DFT results

At the DFT-r2SCAN level, HfTe2 [P-3m1] shows a √⟨v_F²⟩ of 4.85 10⁵ m/s, an ω_p,a of 2.47 eV, a plasma frequency for light polarized along b of 2.47 eV and a c-axis plasma energy ħω_p of 1.13 eV.
At the DFT-HSE06 level, ScAlO3 perovskite (temperature: 300) shows a lattice part of the thermal conductivity parallel to c at room temperature (Boltzmann transport theory, HSE06 hybrid DFT) of 11.67 W/m·K.
At the r2SCAN+rVV10 with the gap of HSE06, with independent particles level, Ba3AlSb3 [Cmce] shows a film extinction coefficient at 193 nm of 1.98 and a film n at 193 nm of 1.11.
At the r2SCAN with the gap of HSE06, with independent particles level, MgCd2ZnTe4 [I-4] (gap: HSE06, wavelength: 248, period: 100, width: 30, height: 210) shows a film n at 248 nm of 3.09 and a film extinction coefficient at 248 nm of 1.92.
At the DFT-r2SCAN level, the (11-20) FeCo4Ga surface [P3m1] shows a WF of 4.87 eV.
According to a model fitted to full electron-phonon transport (PBEsol, on bands fitted to HSE06's), Zn4OSe3 [P-43m] has a maximum n-type power factor (direction-averaged, from a model fitted to full matrix elements) of 6.8 μW/(cm K²).
At the DFT-r2SCAN level, the (11-20) CdInSbTe surface [R3m] shows an ionisation energy of 5.11 eV.
According to MPB, on r2SCAN with the gap of HSE06, LuCu3S3 [R-3] has a smallest distance between the centers of two waveguides for 1310 nm light of 1121 nm.